Simulation summary

DFT-PBEsol run on Mg2CdBi2 (space group P3m1) finished: volume = 28 Å³ per atom
DFT-HSE06 run on Fe8Si3O16 (space group Pm) finished: largest atomic moment = 3.94 μB, magnetisation = 1.10 T, lead of parallel spins over the best other order = -81 meV per magnetic atom